DFT results

HSE06+D3 run on CuP2BiSe6 (R-3), sheet, 1 layer (remark: doubtful) finished: E_vac − E_CBM = 3.97 eV
HSE06 hybrid DFT run on Ca5ZnO6(0 1 0) slab (C2/m, no. 12), 5.0 Å film finished: E_vac − E_CBM = 1.46 eV
HSE06 hybrid DFT run on HgZn4Te5(1 0 0) slab (I-4m2, no. 119), 4.4 Å film finished: E_vac − E_CBM = 3.08 eV
r²SCAN+D3(BJ) run on WMoSSe3 (P21/m), sheet, 4 layers finished: E_vac − E_CBM = 3.86 eV
r2SCAN meta-GGA run on SrPuO4(11-20) slab (R-3m, no. 166), 7.8 Å film finished: E_vac − E_CBM = 4.10 eV
HSE06 hybrid DFT run on CdSn4Te5(1 0 0) slab (I4/mmm, no. 139), 8.8 Å film finished: E_vac − E_CBM = 3.87 eV
HSEsol run on SrAl2Te4, (100) film, about 12 Å thick (on the ordered crystal's own axes), with S for the outermost Te finished: E_vac − E_CBM = 3.04 eV
r²SCAN+D3(BJ) run on magnesium hafnate(10-11) slab (R-3, no. 148), 13.1 Å film finished: E_vac − E_CBM = 2.21 eV
HSE03 run on RbLi2AcBi2 (P-3m1), (11-20) surface, 4.9 Å film finished: E_vac − E_CBM = 2.35 eV
HSE06 hybrid DFT run on CdZn3O4(1 0 0) slab (I-42m, no. 121), 11.7 Å film finished: E_vac − E_CBM = 5.79 eV
HSE06 hybrid DFT run on Ga4Al2AsSb5(1 0 0) slab (C2, no. 5), 19.2 Å film finished: E_vac − E_CBM = 3.95 eV
HSE06 hybrid DFT run on SrIn2I4(1 1 0) slab (C2/m, no. 12), 13.3 Å film finished: E_vac − E_CBM = 2.49 eV
HSE06 hybrid DFT run on FrLiZnPo2(1 0 0) slab (I-4m2, no. 119), 9.1 Å film finished: E_vac − E_CBM = 3.05 eV
HSEsol run on hexagonal ZIS (P6_3mc, no. 186), sheet, 1 layer (remark: doubtful) finished: E_vac − E_CBM = 6.67 eV
vdW-DF run on Sr4CaO5(1 1 0) slab (I4/m, no. 87), 5.6 Å film finished: E_vac − E_CBM = 0.62 eV
DFT-LDA run on CsNaCd2Sb2(11-20) slab (P-3m1, no. 164), 4.8 Å film finished: E_vac − E_CBM = 3.03 eV